DFT results

- Si, point defect Pt_{Si}, charge -1, spin 1/2, about C1 symmetry, nucleus: Si with 1 Pt at 2.31 Å and 3 Si at 2.31 to 2.41 Å, 2.31 Å from the atom with the most spin: PBEsol on HSE06 geometries (remark: not the lowest state that a search found; the ground state is unsure; rough, as it's sensitive to the k-mesh; the isotropic part lacks core polarization) A_iso(²⁹Si) 8.47 MHz, ²⁹Si anisotropic HFCC A_aniso (A∥ = A_iso + 2A_aniso) 0.47 MHz
- YIrSn [Pnma], r2SCAN structure, axes b < a < c: PBEsol G/A (ballistic) across (001) 0.300 ×10¹⁵ S/m², G/A (ballistic) across (100) 0.500 ×10¹⁵ S/m², G/A (ballistic) across (010) 0.453 ×10¹⁵ S/m², G/A (ballistic) across (110) 0.490 ×10¹⁵ S/m², G/A (ballistic) across (101) 0.452 ×10¹⁵ S/m², G/A (ballistic) across (011) 0.424 ×10¹⁵ S/m²
- lone Al adatom on stepped Co(0001) at the B step (triangular microfacet): transition-state theory on RPBE (remark: the same calculation in r2SCAN+rVV10 missed its lab check on barriers; only a scale, as the barrier is under 3 kT) terrace hopping rate per path at 25 °C 3.3e+11 s⁻¹, terrace hopping rate per path at 100 °C 4.8e+11 s⁻¹, terrace hopping rate per path at 250 °C 7.4e+11 s⁻¹, terrace hopping rate per path at 400 °C 9.5e+11 s⁻¹
- monoclinic HfO2(010) between W(110) electrodes, W atom (bonded to 1 O at 2.27 Å and 10 W at 2.59 to 3.29 Å; in the electrode's outer plane) in a stack: LAK ΔSCF on r2SCAN geometries (remark: atoms' shifts narrowly missed their lab check; one small model of the interface) XPS binding energy of W 4f7/2 with respect to the Fermi level, calibrated to a single experimental line 30.77 eV, relative W 4f binding energy (mean line inside the electrode set to zero) -0.30 eV
- gaseous GeI3: PBE0-D3(BJ) molecular dipole 0.52 D, energy of the highest occupied molecular orbital -6.84 eV, calculated E_LUMO − E_HOMO 2.23 eV, zero-point vibrational energy 5.3 kJ/mol, standard molar entropy at 298 K 388 J/(mol K), harmonic frequency of the mode with the highest IR intensity 251 cm⁻¹
- pristine Ta(110), MoCl5 adsorbed, 1.23 nm² cell: optB88-vdW//r2SCAN+rVV10 (remark: not checked against measurements; a lower, reacted state exists) E_ads of the molecule (negative = bound) -7.56 eV
- clean (10-10) facet of β-Si3N4, 1.32 nm² cell: HSE06//r2SCAN+rVV10 HOMO level of the slab's upper half relative to vacuum -5.70 eV, LUMO level of the upper half of the slab relative to vacuum -2.94 eV
- Ge(OH)3-OGeH3 in water, before any attack on the bond shown by the dash: ωB97M-V/SMD//B3LYP-D4 Wiberg bond index of the Ge–O bond to the leaving group 0.81, partial charge on the central Ge from IAO population analysis 1.78 e, leaving-oxygen IAO charge -0.94 e, energy of the highest occupied molecular orbital -10.883 eV, ε_LUMO (orbital may be diffuse) 0.507 eV
- gas-phase reaction Si(NMe2)3(hfac) → Si(NMe2)3 + hfac, hfac: hexafluoroacetylacetonato: a collision-limit estimate on ωB97M(2)//PBE0-D3(BJ) (remark: not checked against measurements) upper-bound log10 k(p→∞) at 200 °C, with k in s⁻¹ -30.1, upper-bound log10 k(p→∞) at 300 °C, with k in s⁻¹ -21.0, upper-bound log10 k(p→∞) at 400 °C, with k in s⁻¹ -14.6
- MoOCl on the Mo/Si-terminated (110) surface of tetragonal MoSi2: optB88-vdW//rev-vdW-DF2 (remark: the same calculation in rev-vdW-DF2 missed its lab check on binding energies) ΔG of adsorption at 200 °C and a pressure of 10 Pa, harmonic adsorbate model -3.88 eV, ΔG of adsorption at 300 °C and a pressure of 10 Pa, harmonic adsorbate model -3.59 eV, ΔG of adsorption at 400 °C and a pressure of 10 Pa, harmonic adsorbate model -3.29 eV
- a-InGaZnO4 with OH coverage of 6.9 nm⁻², Cl atom (bonded to Si, and to Zn of the surface; accepting an H bond from O) of intact adsorbed SiCl4, coverage 0.86 per nm²: HSE06 ΔSCF on r2SCAN+rVV10 geometries (remark: its lab check passed, but had no case like this; one small patch, and a learned potential made the glass; the surface is metastable, as it has a lower form; at best metastable, as a reacted form is lower) chlorine 2p3/2 ionisation energy referred to the adsorbate-free surface's vacuum level after calibration against a single measured line 203.57 eV
- gaseous WI, name: tungsten monoiodide: ωB97M-V//ωB97X-D3(BJ) (remark: not checked against measurements; includes a large, rough spin-orbit shift) vertical ionization energy 7.71 eV, IP_ad 7.64 eV
- gas-phase reaction e + CrI3 → CrI2 + I⁺ + 2e: CCSD(T)//ωB97X-D3(BJ) (remark: not checked against measurements; a large triples correction; includes a large, rough spin-orbit shift) 0 K thermochemical threshold energy 11.82 eV
- reaction RuCp2* + H* → Ru(Cp)* + CpH* on Ru/Si-terminated CsCl-type RuSi(110): rev-vdW-DF2 (remark: this method puts whole depositions too far uphill) reaction energy at infinite separation of the adsorbed species -1.20 eV
- gaseous TeO(OH), name: hydroxooxotellurium: ωB97M-V without VV10//ωB97X-D3(BJ) μ_tot 2.29 D
- gas-phase SnCl2(OH) fragmentation yielding SnCl2 and OH: B2GP-PLYP-D3(BJ)//ωB97X-D3(BJ) (remark: not checked against measurements) bond dissociation energy at 0 K 1.76 eV
- gas-phase reaction AuCl(SMe2) → AuCl + Me2S: ωB97M(2)//PBE0-D3(BJ) (remark: this method missed its lab check) DH_298 (bond dissociation enthalpy) 217.2 kJ/mol
- a-InGaZnO (In:Ga:Zn = 1:3:6), O atom (bonded to 1 Ga and 3 Zn; 3.92 Å from the defect) at interstitial H (charge -1; as H on metal; nearest metals Zn at 1.7 Å, Zn at 1.7 Å, Zn at 2.9 Å, Ga at 3.0 Å and Zn at 3.3 Å): LAK on r2SCAN geometries (remark: such values missed their lab check; a learned potential made the glass; usually not the lowest form at this charge; includes a lasting rearrangement of the glass) C_Q (e²qQ/h) of ¹⁷O 2.87 MHz
- OH-covered amorphous SiO2 (4.1 nm⁻²), etch step (*O)3SiF + H(g) → (*O)2SiF• + *OH (H• breaking the Si-O back bond, from the O side), at a site where one Si atom starts bonded to F at 1.58, O at 1.60, O at 1.61, O at 1.63 Å, 1.45 nm² cell: r2SCAN+rVV10 (remark: not checked against measurements; one patch of a glass that a learned potential made; one site of one small amorphous model; the reference surface relaxed to a lower form; the surface is metastable, as it has a lower form) binding energy of the reactant on the surface before reaction (negative if bound) -0.12 eV, reaction energy with the separated reactants as the zero of energy -0.30 eV
- gaseous SiHCl2Br⁻, doublet, anion of: bromodichlorosilane: ωB97X-D3(BJ) zero-point energy 0.324 eV, lowest harmonic vibrational frequency 92 cm⁻¹, highest harmonic frequency ω_max 2192 cm⁻¹
- orthorhombic Co2P: rev-vdW-DF2 (remark: not checked against measurements; a lower electronic state may exist) ΔEf (from solid Co and black phosphorus) -0.52 eV per atom
- bare W(110), reaction Hf(NMe2)4 → C8H23HfN4* + H* (by C-H scission; Hf(NMe2)4 = tetrakis(dimethylamido)hafnium) at a full inhibitor layer of benzenethiol (bound by PhSH → C6H5* + S* + ½ H2; 2.0 per nm²), 1.48 nm² cell, gas at 10 Pa: transition-state theory on r2SCAN+rVV10 (remark: not checked against measurements; a product has no bond to the surface, and might desorb; an unconfirmed saddle; with estimated vibrations) log10 of the back-reaction rate constant in s⁻¹ at 250 °C 10.5
- Si dangling bond (backed by two Si and one O) with P in place of the Si near the interface of Al2O3 on Si(001), 0.6 Å into the Si from interface 1, the upper (001) face of Si against Al2O3: HSE06 (remark: one site in one model; this method missed its lab check) isotropic P-31 HFC of the atom with the most spin, q = -1 82.3 MHz
- gaseous In(hfac), name: (hexafluoroacetylacetonato)indium: PBE0-D3(BJ)//ωB97X-D3(BJ) (remark: not checked against measurements) vertical ionization energy 9.47 eV, IP_ad 8.87 eV, vertical electron affinity EA_v 1.05 eV, adiabatic electron affinity EA_ad 1.62 eV, VDE of the anion 2.17 eV
- pristine Ru(0001), reaction Hf(NMe2)4 → C8H23HfN4* + H* (by C-H scission; Hf(NMe2)4 = tetrakis(dimethylamido)hafnium) at a full inhibitor layer of benzotriazole (bound by benzotriazole → C6H5N3*; 1.9 per nm²), less one molecule per cell,, 1.57 nm² cell: rev-vdW-DF2//r2SCAN+rVV10 (remark: not checked against measurements) energy of the transition state with respect to the separated reactants -1.61 eV, Ea from the adsorbed state 0.35 eV, change in transition-state energy on inhibition, inhibited minus uninhibited, most favourable site on each surface 1.23 eV, ΔE, separated reactants → adsorbed products -2.35 eV
- a-InGaZnO (In:Ga:Zn = 3:1:2), O atom (bonded to 1 In, 1 Ga and 2 Zn at 1.88 to 2.38 Å), defect-free, quenched sample 7: r2SCAN (remark: such values missed their lab check; a learned potential made the glass) C_Q (e²qQ/h) of ¹⁷O 2.67 MHz, electric-field-gradient (EFG) asymmetry η 0.78
- gas-phase dissociation AlMeCl2 → AlCl2 + CH3: r2SCAN-D4//ωB97X-D3(BJ) (remark: not checked against measurements) bond dissociation energy at 0 K 3.29 eV
- K + Rb system (two neutral atoms in free space), lowest electronic state found: scalar-relativistic r2SCAN E_HOMO at R = 0.6 Å -5.43 eV, E_HOMO at R = 0.7 Å -4.35 eV, E_HOMO at R = 0.8 Å -2.94 eV, E_HOMO at R = 0.9 Å -2.07 eV, E_HOMO at R = 1 Å -2.99 eV, E_HOMO at R = 1.1 Å -2.75 eV
- O2_i molecule in a-In-Ga-Zn-O at an In:Ga:Zn atomic ratio of 2:1:2, at a site beside a void where it rests at charge 0 as a triplet O2 molecule, with O bonded to Zn at 2.35 Å, and O bonded to In at 2.56 Å: HSE06 (relaxed in HSE06) (remark: a learned potential made the glass; not checked against measurements, and a related check on crystals missed; one site in one model) effective correlation energy U 0.17 eV
- gas-phase reaction Te(NMe2)2 + H2O → Te(NMe2)(OH) + HNMe2: ωB97M(2)//PBE0-D3(BJ) (remark: not checked against measurements; the barrier from the reactants' complex may be much higher) one-step barrier height in enthalpy at 298 K with respect to the free reactants 37.3 kJ/mol
- Sc + Ag system (two neutral atoms in free space), lowest electronic state found, head-on collision, by centre-of-mass energy: scalar-relativistic LDA (remark: not checked against measurements) classical turning point at 1 eV 1.855 Å, classical turning point at 3 eV 1.742 Å, classical turning point at 10 eV 1.540 Å, classical turning point at 30 eV 1.312 Å, classical turning point at 100 eV 1.043 Å, classical turning point at 300 eV 0.812 Å
- clean gold (111) surface, ordered monolayer of the phosphonic acid C10H6F17O3P (R-PO(OH)2 → RPO3H* + ½ H2, R = 1H,1H,2H,2H-perfluorodecyl), 2.29 molecules per nm², 1 per cell: r2SCAN+rVV10 on rev-vdW-DF2 geometries (remark: not checked against measurements; without the herringbone reconstruction) reaction energy per molecule relative to the uncoated surface and gas-phase molecules (negative = favorable) -1.29 eV, work function of the bare surface 5.29 eV